With PET-OMAD-S (machine-learned potential), we obtain for SnSiO4 [C2221] a bulk modulus B_0 of 9 GPa.

With optB88-vdW, we obtain for Cs2SrZn2Se2S2 [C2/m] a CBM effective mass of 0.24 mₑ.

Calculations on ordered AlAs0.4Sb0.6 [I-4m2, tetragonal] with PBEsol+D3 yield a calculated smallest direct gap of 0.781 eV.

With HSE06, we obtain for RbKSb2S4 [C2, monoclinic] a lowest q = 0 optical phonon frequency ν_opt (minus sign if imaginary) of 41.96 cm-1.

With GGA-PBEsol, we obtain for ZnAl2S4 [P-42m, tetragonal] a mean high-frequency relative permittivity of 5.429, an orientationally averaged refractive index in the long-wavelength limit of 2.330 and a birefringence n_∥ − n_⊥ relative to the optic axis of 0.008.

Calculations on NiPtAg2O4 [P2/m] (-3% uniaxial strain along [010]) with BEEF-vdW yield an elastic strain energy of 7.532 meV atom⁻¹ and a uniaxial normal stress (compression negative) of -5.873 GPa.

With HSE06, we obtain for ScCoC2 [Amm2] a calculated band gap of 0.00 eV.

Calculations on YCoAl2 [Cmcm, orthorhombic] (constrained to the YCoIn2 lattice) with r²SCAN yield an avg. NN distance r_NN of 2.623 Å and an Al-site bond length averaged over the 12 nearest neighbours of 3.061 Å.